First-principles data

V2N (divanadium nitride) [P-31m, trigonal], Li solute, rich limits set by the pure elements or spontaneous vacancies, ignoring other compounds
functional: PBEsol on r2SCAN geometries
remark: the same calculation in r2SCAN missed its lab check; this route is in doubt
activation energy for V-vacancy-mediated diffusion at equilibrium under V-rich conditions, referenced to the most stable site: 5.58 eV
activation energy for V-vacancy-mediated diffusion at equilibrium under N-rich conditions, referenced to the most stable site: 3.90 eV